Simulation summary

- MoS2, sheet, under +1.5% of biaxial strain in its plane: DFT-LDA EA 4.6 eV
- CdSnAs₂ (112̄0) surface (space group R3̄m, no. 166), 4.0 Å thin film: optB88-vdW EA 4.1 eV; vs measured: CdSnAs2 (I-42d): electron affinity 4.9 eV
- PtPdSe2TeS, sheet: DFT (PBEsol) (remark: doubtful) EA 4.0 eV
- Bi3SbSeSTe4, sheet: HSE06 hybrid DFT (remark: doubtful) EA 4.3 eV
- BAlN₂ (100) surface (space group Pmn2₁, no. 31), 9.9 Å thin film: DFT (PBE) EA 2.3 eV
- ordered Ga₀.₂Al₀.₈P (100) surface (space group I4̄m2, no. 119), 3.9 Å thin film: revPBE+D3(BJ) EA 3.7 eV
- GeAsSe (space group Pnna), sheet, 3 layers: vdW-DF-cx EA 4.1 eV
- moganite (SiO₂), (001) surface, 13.7 Å thin film: PBE0@PBE EA 3.7 eV; vs measured: SiO2 (amorphous): electron affinity 0.9 eV (300 K, approximate)
- MoTe₄Br (space group P1̄, no. 2), nanosheet, N = 2 layers: DFT-LDA EA 4.1 eV
- ordered SrZr₀.₅Ti₀.₅O₃ (100) surface (space group I4/m, no. 87), 11.2 Å thin film: DFT (PBEsol) EA 3.2 eV
- InBP₂ (112̄0) surface (space group R3m, no. 160), 7.4 Å thin film: DFT (PBE) EA 4.4 eV
- tetragonal GeO₂ (100) surface, 4.4 Å thin film: TPSS EA 5.7 eV
- CaFCl (space group P63/mmc), (11-20) surface, 3.9 Å film: revPBE EA 2.4 eV
- zinc blende CdTe (110) surface (space group F4̄3m, no. 216), 11.4 Å thin film: r2SCAN meta-GGA EA 3.6 eV; vs measured: CdTe (zinc blende, F-43m): electron affinity 4.28 eV (300 K)
- SnPbSTe (112̄0) surface (space group R3m, no. 160), 8.8 Å thin film: r2SCAN meta-GGA EA 3.5 eV
- LiBeAs (100) surface (space group P4/nmm, no. 129), 5.6 Å thin film: SCAN EA 3.7 eV